Simulation summary

Compound & Space group & Case & Theory & Density of states N(E) averaged over approximately EF ± 0.4 eV [states/eV per atom] \\
\hline
Ta3Mo & Fm-3m, no. 225 & V_Ta^{0} (next to 8 Ta), cell size N_atoms = 32 & DFT-PBEsol & 1.071 \\